Task: estimate the r2SCAN+rVV10 result for auric iodide (AuI3) [P-1].
Answer: d_NN(Au–I) 2.63 angstrom

Task: estimate the r2SCAN+rVV10 result for C4H5CdN3O6 [P2_1/c].
Answer: main component V_zz of the EFG tensor at Cd -3.53 ×10²¹ V/m² and quadrupole asymmetry parameter for cadmium 0.88

Q: What does r2SCAN give for Co3YSi7 [R-3c]?
A: The interband imaginary permittivity ε″ at 0.5 eV is 11, the interband imaginary permittivity ε″ at 0.75 eV is 15, the interband imaginary permittivity ε″ at 1 eV is 23, the interband imaginary permittivity ε″ at 1.25 eV is 24, the interband imaginary permittivity ε″ at 1.5 eV is 19 and the interband imaginary permittivity ε″ at 2 eV is 24.

Q: What does r2SCAN give for α-molybdenum monoboride?
A: The optical absorption per unit volume of a small spherical particle in water between 400 and 700 nm is 15 μm²/μm³ and the optical absorption per unit volume of a small spherical particle in water between 700 and 1350 nm is 3.6 μm²/μm³.

Q: What does r2SCAN give for AlGaNb2 [P2_1/m]?
A: The interband imaginary permittivity ε″ at 3 eV is 16 and the interband imaginary permittivity ε″ at 5 eV is 7.2.

Q: What does r2SCAN+rVV10 give for K4SnTe2Se2 [Pnma]?
A: The effective hole mass parallel to a is 0.82 m_e, the m_h* (∥ b) is 2.4 m_e and the m*_h,∥c is 3.1 m_e.

Q: What does r2SCAN give for palmierite (lead potassium sulfate)?
A: The electron effective mass is 1.20 m_e.

Q: What does r2SCAN give for Pt2RhMn [P4/mmm]?
A: The V/N is 14.5 A^3/atom.

Task: estimate the r2SCAN+U result for MnNa4SbO6 [P1].
Answer: electron occupation of the 2p subshell per oxygen atom 5.2 and occupied O 2p band center relative to the valence band maximum -3.02 eV

Q: What does r2SCAN+rVV10 give for MnBa2P2 [Ibam]?
A: The pressure derivative of the band gap is -47.4 meV/GPa, the calculated change in band gap per unit volumetric strain is 2.16 eV, the calculated V(∂E_g^dir/∂V) is 2.20 eV, the logarithmic volume derivative of the magnetic moment is 0.28 and the bulk modulus −V(∂P/∂V) is 45.5 GPa.

Q: What does r2SCAN give for Ga3CrTi4 [I4/mmm]?
A: The ΔE_f is -0.36 eV per atom.

Task: estimate the r2SCAN result for PdY2S [Cmcm].
Answer: Y 4d partial density of states at the Fermi level per eV per Y atom 0.67, Pd 4d partial density of states at the Fermi level per eV per Pd atom 0.13 and S 3p partial density of states at the Fermi level per eV per S atom 0.059

Task: estimate the r2SCAN+rVV10 result for C18H36F6N4NiO6S4 [P-1].
Answer: average net Bader charge per F atom -0.68 e

Task: estimate the r2SCAN+U+rVV10 shifted to the HSE06 gap result for CoLiK2Cl6 [P-3m1].
Answer: ordinary index n_o at 589 nm (E ⊥ c) 1.88 and refractive index along the c axis at 589 nm 1.87

Q: What does r2SCAN give for GaRuFeV [F-43m]?
A: The bulk modulus is 194 GPa.

Q: What does HSE06 give for SrCuSb [P-6m2]?
A: The calculated band-gap energy is 0.00 eV.

Task: estimate the r2SCAN result for AlTi3C [Pm-3m].
Answer: main component V_zz of the EFG tensor at Ti -12.0 ×10²¹ V/m², quadrupole asymmetry parameter for titanium 0.00, magnitude of the Ti quadrupole coupling constant 71.8 MHz, highest ν_NQR(Ti) 15.4 MHz, main component V_zz of the EFG tensor at Al 0.00 ×10²¹ V/m² and main component V_zz of the EFG tensor at C 0.00 ×10²¹ V/m²

Task: estimate the r2SCAN result for CuSb [P6_3/mmc].
Answer: unscreened Drude plasma frequency ħω_p 7.65 eV, smallest principal Drude plasma energy ħω_p 7.50 eV, lowest volume plasmon energy E_p 15.43 eV, LSPR quality factor −ε′/ε″ (λ = 633 nm) 1.6, percentage of solar radiation absorbed by an opaque slab 20 % and luminous transmittance T_lum for a 10 nm thin film 24 %

Q: What does r2SCAN give for GaNi9Co2 [P4/mmm]?
A: The perceptual lightness L* is 85, the color coordinate a* is 0.00, the b* (CIELAB color) is 1 and the C*_ab is 1.

Task: estimate the r2SCAN result for Rh2VNb [P4/mmm].
Answer: main component V_zz of the EFG tensor at Nb -1.46 ×10²¹ V/m², quadrupole asymmetry parameter for niobium 0.17, magnitude of the Nb quadrupole coupling constant 11.3 MHz, highest ν_NQR(Nb) 1.87 MHz, main component V_zz of the EFG tensor at V 0.72 ×10²¹ V/m² and quadrupole asymmetry parameter for vanadium 0.30

Task: estimate the r2SCAN result for VMnRuGa [F-43m].
Answer: optical absorption per unit volume of a small spherical particle in water between 400 and 700 nm 9.9 μm²/μm³ and optical absorption per unit volume of a small spherical particle in water between 700 and 1350 nm 3.7 μm²/μm³

Task: estimate the HSE06 result for ReCaRa2O6 [Fm-3m].
Answer: calculated E_g^dir 1.22 eV

Task: estimate the r2SCAN result for SrAgRu2O8 [C2/m].
Answer: logarithmic volume derivative of the magnetic moment 0.22 and bulk modulus −V(∂P/∂V) 11.7 GPa

Task: estimate the r2SCAN+U result for PaFeBiO6 [Cmm2].
Answer: average net Bader charge per Bi atom 2.31 e, average net Bader charge per Fe atom 1.96 e, average net Bader charge per Pa atom 2.99 e and average net Bader charge per O atom -1.21 e

Task: estimate the r2SCAN shifted to the HSE06 gap result for NbTi2La2RbO10 [P4mm].
Answer: long-wavelength limit of the optical refractive index n_∞ 2.07, ε_∞ 4.29, index of refraction at 589 nm 2.12, long-wavelength Δn 0.057, Δn at 589 nm 0.054 and Abbe number 28

Task: estimate the r2SCAN result for Be3K4O5 [C2/c].
Answer: elastic stiffness constant C44 20.9 GPa, elastic stiffness constant C55 17.9 GPa, elastic stiffness constant C66 22.8 GPa, elastic stiffness constant C15 0.1 GPa, elastic stiffness constant C25 3.8 GPa and elastic stiffness constant C35 0.5 GPa

Task: estimate the r2SCAN result for Cu2Ca2Si [C2/c].
Answer: average net Bader charge per Ca atom 1.32 e, average net Bader charge per Cu atom -0.76 e and average net Bader charge per Si atom -1.13 e

Q: What does r2SCAN give for ZnSc2C [P6_3/mmc]?
A: The ω_p is 3.11 eV, the rms band velocity at the Fermi level is 4.29 ×10⁵ m/s, the product of resistivity and mean free path is 25.6 ×10⁻¹⁶ Ω m², the smallest principal plasma frequency is 1.15 eV, the ħω_p (max) is 3.72 eV and the product of resistivity and electron mean free path along the most favourable axis is 18.5 ×10⁻¹⁶ Ω m².

Task: estimate the r2SCAN result for Sr2RhCu3As4 [P-4m2].
Answer: ω_p 3.69 eV, rms band velocity at the Fermi level 5.11 ×10⁵ m/s, product of resistivity and mean free path 20.8 ×10⁻¹⁶ Ω m², smallest principal plasma frequency 2.20 eV, ħω_p (max) 4.24 eV and product of resistivity and electron mean free path along the most favourable axis 16.4 ×10⁻¹⁶ Ω m²

Task: estimate the r2SCAN+rVV10 result for C17H14FNO3 [P2_1].
Answer: conduction-band effective mass at 5° from the a axis 15 m_e and m_e*[010] 46 m_e

Task: estimate the r2SCAN result for YbNi2Si2 [I4/mmm].
Answer: optical absorption per unit volume of a small spherical particle in water between 400 and 700 nm 27 μm²/μm³ and optical absorption per unit volume of a small spherical particle in water between 700 and 1350 nm 5.2 μm²/μm³

Q: What does r2SCAN+rVV10 give for LaSbTe [Pnma]?
A: The mean Bader basin volume V_Bader of La is 22.9 Å³, the mean Bader basin volume V_Bader of Sb is 32.0 Å³ and the mean Bader basin volume V_Bader of Te is 39.4 Å³.